In2MgI4(110) slab [P42/mbc]
functional: r²SCAN
surface energy: 0.04 J/m2

UB12 [Fm-3m], (211) surface
functional: r²SCAN
surface energy: 3.22 J/m2

GeBrCl(01-13) slab [P3m1]
functional: r²SCAN
surface energy: 0.01 J/m2

ZnHgSe2(100) slab [Pna21]
functional: r²SCAN
surface energy: 0.25 J/m2

CoAs2 [P21/c], (010) surface, no spin
functional: r²SCAN
surface energy: 1.36 J/m2

LiIn2PTe2 [I-4m2], (100) surface
functional: r²SCAN+rVV10
surface energy: 0.57 J/m2

Nb2AlGdO6(001) slab [C2]
functional: r²SCAN
remark: may be polar
surface energy: 1.64 J/m2

GaZnCu2Si2P3S3(0001) slab [P31]
functional: r²SCAN+rVV10
surface energy: 0.93 J/m2

IrSr2O4(10-11) slab [P-62m]
functional: r²SCAN
surface energy: 1.07 J/m2

HgGe6SiSb2 [I-4m2], (001) surface
functional: r²SCAN
surface energy: 0.10 J/m2

AlFe2Ge2(112) slab [P-4c2]
functional: r²SCAN
remark: perhaps lowered by a distortion
surface energy: 1.10 J/m2

InAl3As4 [Pmn21], (120) surface
functional: r²SCAN+rVV10
surface energy: 0.82 J/m2

Cr3FeTb4O12(010) slab [P-1]
functional: r²SCAN+rVV10
surface energy: 1.94 J/m2

AuIr2HfMg2(103) slab [P4/mmm]
functional: PBEsol
surface energy: 1.58 J/m2

Rb3AsTe3(11-1) slab [C2/c]
functional: r²SCAN+rVV10
remark: perhaps lowered by a distortion
surface energy: 0.28 J/m2

Ga2ZnSiN4(103) slab [I-4]
functional: r²SCAN
remark: may be polar
surface energy: 2.62 J/m2

TiBiSe2(01-12) slab [R-3m]
functional: r²SCAN+rVV10
surface energy: 0.52 J/m2

SrLaAlSiO6 [F-43m], (110) surface
functional: r²SCAN
surface energy: 1.55 J/m2

Co4PrCaP4(102) slab [P4/mmm]
functional: r²SCAN
surface energy: 1.31 J/m2

SnIn2(20-21) slab [P-3m1]
functional: r²SCAN+rVV10
remark: perhaps lowered by a distortion
surface energy: 0.44 J/m2

AlInY(10-14) slab [P63/mmc]
functional: r²SCAN
surface energy: 0.99 J/m2

Ga2Li(0001) slab [P63/mmc], another cut
functional: r²SCAN
surface energy: 0.57 J/m2

Cu5S2Cl3(110) slab [C2]
functional: PBEsol
remark: perhaps lowered by a distortion
surface energy: 0.24 J/m2

Ti3Zr(101) slab [Pmmn]
functional: r²SCAN
surface energy: 2.00 J/m2